Within DFT-r2SCAN, tetragonal Y2Pt4InGe3 in P-4m2, tetragonal is found to have a nearest neighbours (Pt–Ge) of 2.39 Å, a nearest neighbours (Pt–In) of 2.67 Å and a nearest neighbours (Y–Ge) of 3.17 Å.
Within DFT-r2SCAN, Ni14ZnAl in Amm2 is found to have a nearest neighbours (Ni–Al) of 2.46 Å, a nearest neighbours (Ni–Ni) of 2.46 Å and a nearest neighbours (Ni–Zn) of 2.46 Å.
Within DFT-r2SCAN, rhombohedral Sr2Au6Ga3 in R-3c, rhombohedral is found to have a nearest neighbours (Au–Ga) of 2.60 Å and a nearest neighbours (Sr–Au) of 3.26 Å.
Within DFT-r2SCAN, orthorhombic Y2FeSi4 in Amm2, orthorhombic is found to have a nearest neighbours (Fe–Si) of 2.22 Å, a nearest neighbours (Si–Si) of 2.46 Å and a nearest neighbours (Y–Si) of 2.94 Å.
Within DFT-r2SCAN, monoclinic K2Tl2PtO6 in C2/m, monoclinic is found to have a nearest neighbours (Pt–O) of 2.01 Å, a nearest neighbours (Tl–O) of 2.30 Å and a nearest neighbours (K–O) of 2.69 Å.
Cu2V2O7 in C2/c was studied in DFT-r2SCAN, where its nearest neighbours (V–O) equals 1.66 Å and its nearest neighbours (Cu–O) equals 1.89 Å.
orthorhombic Ni14PtGe in Amm2, orthorhombic was studied in DFT-r2SCAN, where its nearest neighbours (Ni–Ni) equals 2.44 Å, its nearest neighbours (Ni–Pt) equals 2.50 Å and its nearest neighbours (Pt–Ge) equals 2.50 Å.
Within DFT-r2SCAN, cubic ScRhPdSb in F-43m, cubic is found to have a nearest neighbours (Rh–Sb) of 2.81 Å, a nearest neighbours (Sc–Pd) of 2.81 Å and a nearest neighbours (Sc–Rh) of 2.81 Å.
Within DFT-r2SCAN, monoclinic SrEu(CN2)I2 in Cm, monoclinic is found to have a nearest neighbours (C–N) of 1.23 Å, a nearest neighbours (Eu–N) of 2.58 Å, a nearest neighbours (Sr–N) of 2.61 Å, a nearest neighbours (Eu–I) of 3.28 Å and a nearest neighbours (Sr–I) of 3.30 Å.
orthorhombic CeNiScSe3 in Cmcm, orthorhombic was studied in DFT-r2SCAN, where its nearest neighbours (Ni–Se) equals 2.37 Å, its nearest neighbours (Sc–Se) equals 2.68 Å and its nearest neighbours (Ce–Se) equals 2.96 Å.
Within r2SCAN+U, monoclinic NaPb2MoF8 in P2/m, monoclinic is found to have a nearest neighbours (Mo–F) of 2.06 Å, a nearest neighbours (Na–F) of 2.23 Å and a nearest neighbours (Pb–F) of 2.38 Å.
trigonal TlInZrBr6 in P-31c, trigonal was studied in r2SCAN+rVV10, where its nearest neighbours (Zr–Br) equals 2.64 Å, its nearest neighbours (In–Br) equals 3.20 Å and its nearest neighbours (Tl–Br) equals 3.26 Å.
monoclinic Rb2(AsF6)F2 in C2/m, monoclinic was studied in DFT-r2SCAN, where its nearest neighbours (As–F) equals 1.73 Å, its nearest neighbours (F–F) equals 1.97 Å and its nearest neighbours (Rb–F) equals 2.74 Å.
orthorhombic La2SiAs in Cmcm, orthorhombic was studied in r2SCAN+rVV10, where its nearest neighbours (Si–Si) equals 2.58 Å and its nearest neighbours (La–As) equals 2.96 Å.
trigonal YPt2CuSi2 in P-3m1, trigonal was studied in DFT-r2SCAN, where its nearest neighbours (Pt–Si) equals 2.40 Å, its nearest neighbours (Cu–Si) equals 2.72 Å and its nearest neighbours (Y–Pt) equals 3.14 Å.
Within DFT-r2SCAN, tetragonal LaNiSb2 in P4/nmm, tetragonal is found to have a nearest neighbours (Ni–Sb) of 2.54 Å, a nearest neighbours (Sb–Sb) of 3.13 Å and a nearest neighbours (La–Ni) of 3.30 Å.